When CdCo4Mg6Si4Zn in Cm is calculated with DFT-PBEsol, the average volume per atom is 15.1 Å³/atom. When the lead hydride PbH4 in C2/c is calculated with r2SCAN+D3(BJ), the average volume per atom is 15.1 Å³/atom. When CoRuAs in F-43m is calculated with WC (remark: doubtful), the total magnetic moment per atom is 0.00 Bohr magnetons per atom. When the La-Ru-Co-Pb compound La2Ru3CoPb4 in P-4m2 is calculated with DFT-r2SCAN, the average volume per atom is 23.3 Å³/atom. When spinel CoFe2O4 (at 1.5 GPa) is calculated with DFT-r2SCAN, the calculated band-gap energy is 0.40 eV. We ran DFT-HSE06 on Ge6SSe3Te2 in P3m1 (biaxially strained by +2% in the (0001) plane) (remark: doubtful) and found that its harmonic average of the effective mass of holes over crystal directions is 0.162 m_e. We ran DFT-PBEsol on the rubidium calcium lutetium fluoride RbCaLuF6 in P-6 and found that its wavenumber of the lowest-lying optical phonon at the Brillouin zone centre (negative if imaginary) is 64.63 cm⁻¹. When AlLaO5Si in C2/c is calculated with DFT-PBEsol, the threshold energy for strong absorption (10 per micrometer) is 5.348 eV, the reflectivity at 589 nm is 10.87 %, the real refractive index (589 nm) is 1.984, the absorption index k at 589 nm is 0.000, the real refractive index (193 nm) is 2.500 and the absorption index k at 193 nm is 0.580. We ran r2SCAN+rVV10 on C4H16Cl4FeN2 in P2_1/c (at 2 GPa) and found that its max. atomic spin moment ms is 3.463 μB. We ran DFT-PBEsol on the indium gallium aluminum antimonide InGaAlSb3 in Cm (+3% axial strain in the [001] direction) (remark: without LO-TO splitting) and found that its top zone-centre optical mode is 305 cm⁻¹. We ran DFT-PBEsol on the Au-Ni-In-Sn compound AuNi2InSn4 in P-3m1 (biaxially strained by -0.5% in the (11-20) plane) and found that its average volume per atom is 20.2 Å³/atom. When S4Te2Ti3 in P-3m1 is calculated with PET-OMat-S (machine-learned potential) (remark: doubtful: it includes the strain energy of another functional's geometry), the enthalpy of formation is -1.10 eV atom⁻¹. When Cd4SSe2Te in P-4m2 is calculated with DFT (LDA) (remark: doubtful: the gap is so narrow that the bands may be inverted), the electron effective mass m* is 0.04 m_e. When CS2 in P42/mnm (at 1.5 GPa) is calculated with r2SCAN+rVV10, the relative change in volume ΔV/V0 is -13.81 %. When C2MgSiTi4 in P-6m2 is calculated with DFT-HSE06, the bulk elastic modulus is 134 GPa. We ran DFT-PBEsol on the manganese aluminum germanide MnAl2Ge in Cmcm (biaxially strained by -1.5% in the (010) plane) and found that its average volume per atom is 14.2 Å³/atom. We ran DFT-r2SCAN on the silver cadmium lead oxide Ag2CdPbO4 in P2/m (in the unit cell of Na2CdPbO4) and found that its average nearest-neighbor distance is 2.267 Å and its average distance from the Ag site to its 6 nearest neighbors is 2.472 Å. We ran DFT-PBEsol on the W-Mo compound WMo in Fd-3m (remark: doubtful) and found that its Fermi velocity averaged over the Fermi surface is 4.853 10⁵ m/s. When BrI3Rb2 in C2/m is calculated with DFT-PBEsol, the average distance from the Rb site to its 6 nearest neighbors is 3.667 Å. We ran r2SCAN+rVV10 on Ge2SeTe in Pmn2_1 (biaxially strained by +1.2% in the (010) plane) and found that its longest Ge bond length in the first coordination shell is 2.746 Å and its relative change in the (010) interplanar spacing is -0.581 %. We ran MACE-MPA-0 (machine-learned potential) on Fe5CoNi2 in I4/mmm and found that its average volume per atom is 11.6 Å³/atom. We ran PBEsol+DMFT on the Ir-Ni compound Ir2Ni in Cmmm and found that its long-time d-shell moment in the paramagnet (maximum over sites) is 0.171 μB, its largest instantaneous d-shell moment m_inst is 1.071 μB and its mass enhancement m*/m is 1.217. We ran DFT-PBEsol on Pd2CuSn in P4/mmm (at 4 GPa) (remark: without LO-TO splitting) and found that its top zone-centre optical mode is 220 cm⁻¹. When Co2GePSr in Cm is calculated with DFT-r2SCAN (remark: doubtful: it includes the strain energy of another functional's geometry), the enthalpy of formation is -0.59 eV atom⁻¹.